At the r2SCAN+rVV10 fit to orders level, Sr2Mn2SbAs3 in No. 44 (transition: Néel) shows a Curie-Weiss temperature by the fit to orders of -2301 K, a magnon bandwidth by the fit to orders of 162 meV and a magnon speed by the fit to orders of 49.9 km/s.